β-PtI2 (space group P21/c), shear strain of +3% between the [100] and [010] directions by rev-vdW-DF2 -> theoretical band gap 0.9 eV
WP2 (space group Pa-3) by DFT-PBEsol (remark: doubtful: it includes the strain energy of another functional's geometry) -> total energy with respect to the C2/m structure 830.5 meV per atom